Simulation summary

We ran PBE on ZrHfSi2O8 (C222) and found that its formation energy per atom is -2.8 eV per atom. When Ni3Sn (P63/mmc) is calculated with LDA (remark: doubtful: it includes the strain energy of another functional's geometry), the formation energy per atom is -0.2 eV per atom. In experiments on Ni3Sn (P63/mmc), the formation enthalpy is -99.6 kJ/mol (LT, 298 K, nominal composition Ni0.74Sn0.26, tin solution calorimetry).